hydroxylated monoclinic HfO2(001), with 7.6 bridging OH per nm², then modified (OH replaced by F: 5.7 per nm²), recoil ejection of Hf from the surface, Hf pushed directly away from the surface along its normal, 4 Hf-O and 2 Hf-F bonds holding it, 1.16 Å beneath the uppermost atom, 1.06 nm² cell at 0 K | r2SCAN molecular dynamics (remark: not checked against measurements; may be off, as the trajectory didn't conserve energy well) | estimated outward kinetic energy of the ejected HfF₂O after a recoil of 21.52 eV 3.46 eV